orthorhombic Mn3Th2LaC6 [Amm2] was studied in r2SCAN meta-GGA, where its G-modulus equals 89 GPa and its elastic modulus (E) equals 223 GPa. AlCrGeSe5 [R3m] was studied in r²SCAN+rVV10 (remark: the magnetic order is undecided), where its largest site-resolved magnetic moment equals 2.91 Bohr magnetons, its magnetization equals 0.19 T, its absolute value of the spin polarization at E_F equals 58 % and its energy change from FM to the most stable non-FM ordering equals 0.0 meV per magnetic atom. Within r²SCAN+U, tetragonal MnZnO2 [I-42m] is found to have a net spin moment of 0.0 μB per atom. Within r2SCAN meta-GGA, tetragonal TcPb2O4 [P42/mbc] is found to have a crystal density of 8.16 g/cm^3, a decomposition energy (negative if stable) of -4 meV atom⁻¹ and an E_coh of 4.77 eV/atom. Within r2SCAN meta-GGA, the orthorhombic Co3NdLa (010) surface [Cmc21] is found to have a surface energy of 0.6 J m⁻². tetragonal HfMnN2 [I41/amd] was studied in r2SCAN meta-GGA, where its ΔH_f equals -1.3 eV/atom. Within r2SCAN meta-GGA, hexagonal BeScP [P63/mmc] is found to have a ΔH_f of -1.0 eV/atom. Within r2SCAN meta-GGA, cubic RhLa4H8 [Pm-3m] is found to have a weight fraction released as H2 in the first step of 0.10 %. cubic LaScB6H24 [Fm-3] was studied in r2SCAN meta-GGA, where its calculated bandgap equals 4.5 eV. tetragonal Zn3Mn2V5 [P4/mmm] was studied in r2SCAN meta-GGA, where its largest site-resolved magnetic moment equals 2.87 Bohr magnetons, its magnetization equals 0.00 T and its absolute value of the spin polarization at E_F equals 3 %. orthorhombic MgSr2P2 [Cmc21] was studied in derived from diffusion Monte Carlo on cohesion (with LDA's fixed nodes) and from the RPA on formation and cohesion (on r²SCAN's orbitals), where its cohesive energy missed by the RPA equals 0.06 eV/atom. MgBeWMoN4 [R3m] was studied in r2SCAN meta-GGA, where its net spin moment equals 0.0 μB per atom. rhombohedral ordered Ga1.5Al0.5O3 [R3] was studied in r2SCAN meta-GGA, where its crystal density equals 5.90 g/cm^3, its decomposition energy (negative if stable) equals 19 meV atom⁻¹ and its E_coh equals 5.29 eV/atom. The (101) surface of Mg3Sb2 [P42/nmc] was studied in r2SCAN meta-GGA, where its surface energy equals 0.4 J m⁻². Within r²SCAN+rVV10, antiperovskite BiCa3N is found to have a crystal density of 4.95 g/cm^3 and an E_coh of 4.05 eV/atom. orthorhombic AlCdCuTe3 [P222] (non-spin-polarized) was studied in r²SCAN+rVV10, where its ΔH_f equals -0.4 eV/atom.